DFT results

At the HSE06 level, AlB2-type TiB2 (space group P6/mmm) (-0.75% uniaxial strain along [11-20]) shows a density of states within about 0.2 eV of the Fermi energy of 0.100 states/eV per atom, a strain energy per atom of 1.011 meV/atom and a uniaxial stress σ (positive in tension) of -5.140 GPa.
According to r2SCAN-L, V4GePN2 (space group P-6m2) has a density of states within about 0.2 eV of the Fermi energy of 0.719 states/eV per atom.
At the optB88-vdW level, Cd5S2Se3 (space group R-3m, No. 166) shows a density of states within about 0.2 eV of the Fermi energy of 0.216 states/eV per atom.
At the r2SCAN level, Pt2Al3 (space group I4/mmm, No. 139) (lattice fixed to that of Ru2Al3) shows a density of states within about 0.2 eV of the Fermi energy of 0.207 states/eV per atom, a Drude plasma energy ħω_p averaged over directions of 6.341 eV, a Drude ħω_p (ab-plane component) of 6.736 eV, an ωp ∥ c of 5.467 eV, a directionally averaged resistivity–mean free path product of 12.85 10⁻¹⁶ Ω m² and a basal-plane ρλ of 11.87 10⁻¹⁶ Ω m².